Calculated properties

[r2SCAN] Bi2(SO4)3 (space group P21/c, #14): mean Bi Bader volume = 18.2 Å³, mean S Bader volume = 3.5 Å³, mean O Bader volume = 16.8 Å³